Q: What does r²SCAN, quasi-harmonic to first order give for tetragonal MoTaRbO6 [#76]?
A: The axial thermal expansivity (1/c)(dc/dT) at room temperature from the r2SCAN meta-GGA is -10.7 ppm/°C.